Computed values

Crystal	Symmetry	Functional	Result
Ga2V3N (110)	P4132, cubic	r²SCAN+rVV10	vacuum work function 4.46 eV
Cu2GaAlSe4	I-4	the study of doping limits (r²SCAN, against HSE06's band edges)	n-type Fermi-level limit below EC 0.75 eV; p-type doping limit relative to the valence band maximum -0.28 eV; lower of the two doping limits, each measured into the gap from its band edge -0.28 eV